{"formula": "ScCrO3", "sg": "R3c", "case": "no spin", "xc": "PBE+U", "remark": "doubtful: it includes the strain energy of another functional's geometry", "energy difference ΔE relative to the ferromagnetically initialised solution [meV per Cr atom]": 2743}